DFT results

orthorhombic ordered Sc3.5In1.5N (space group Cmmm) / Boltzmann equation in the hybrid HSE06 / mean width of the phonons, as a share of their frequency, in HSE06 at 300 K 0.7 %